First-principles data

At the r2SCAN level, the (10-10) surface of Mg16Se13S3 in P63/mmc shows a surface formation energy of 0.7 J m⁻².
At the r2SCAN level, pyrite-type copper disulphide shows a heat of formation of -0.2 eV per atom.
At the r2SCAN level, Mg4Sn5O14 in P-1 shows a volume of 12 Å3/atom.
According to r2SCAN, a (113) slab of AlRu₆Ti₃Si₂ in Fddd has a surface formation energy of 3.0 J m⁻².
According to r2SCAN, Ti₄Sc₂GeO₁₃ in Cm has a compression modulus of 186 GPa.
At the the study of a defect (r²SCAN+rVV10, against HSE06's band edges, with one trapped carrier's self-interaction removed) level, Li on Mg's site in wurtzite MgTe in P63mc shows a defect formation energy for a midgap Fermi level, minimized over the allowed atomic chemical potentials of 0.09 eV.
At the r²SCAN+rVV10 level, Mg₅Sr₃Se₈ in R3̄m shows an ionisation energy of a hydrogen-like donor of 40.8 meV, an effective donor Bohr radius a_D of 11.6 Å and an ε_static (point-charge screening) of 15.0.
According to r2SCAN, IrZr in P2₁/m has a calculated VBM–CBM gap of 0.0 eV.
According to PBEsol, a (112) slab of TiZrSc₃N₅ in I4mm has a surface formation energy of 1.7 J m⁻².
At the r²SCAN+rVV10 level, PtK₂ in I4/mcm shows a volume of 31 Å3/atom.
According to r2SCAN, HfSrP₂ in R3̄m has a compression modulus of 83 GPa.
At the r2SCAN level, Hg3InAsSF4 in P3m1 shows a heat of formation of -1.4 eV per atom.